## RbCl$_2$ (I4/mmm)
GGA-PBEsol results
computed E$_g$: 2.60 eV

## Ga$_3$P$_2$As (I$\bar{4}$m2), -2% biaxial strain in the (001) plane
HSE results
computed E$_g$: 1.94 eV

## Ti3Cu2Zn (P4/mmm)
LAK results
computed E$_g$: 0.00 eV

## RbIrS$_2$ (R3m)
HSE results
computed E$_g$: 2.33 eV